Computed values

- amorphous HfO2 with 6.7 OH per nm², H2O adsorbed on a full inhibitor layer of isopropanol (bound by iPrOH + OH* → C3H7O* + H2O; 5.0 per nm²), 1.19 nm² cell: transition-state theory on rev-vdW-DF2//r²SCAN+rVV10 (remark: r2SCAN+rVV10 missed its lab check on layers' densities and losses; one patch of a glass that a learned potential made) activation energy of non-dissociative desorption at 250 °C (Arrhenius) 0.64 eV, log10 k_des (k_des in s⁻¹) for desorption of the intact molecule at 150 °C 9.0, log10 k_des (k_des in s⁻¹) for desorption of the intact molecule at 250 °C 10.5, log10 k_des (k_des in s⁻¹) for desorption of the intact molecule at 350 °C 11.5, log10 k_des (k_des in s⁻¹) for desorption of the intact molecule at 450 °C 12.1